HSE06 on r²SCAN geometries gives an O atom (bonded to 1 Ga and 2 Zn; 2.54 Å from the defect) at an O vacancy (charge 0; the missing O was bonded to 2 Ga and 1 Zn; nearest metals Ga at 1.4 Å, Ga at 1.6 Å, Zn at 2.2 Å, Ga at 3.3 Å and In at 3.3 Å) in low-density amorphous InGaZnO4 (5.24 g/cm³) (remark: such values missed their lab check; a learned potential made the glass) a ¹⁷O quadrupolar coupling constant C_Q of 4.73 MHz.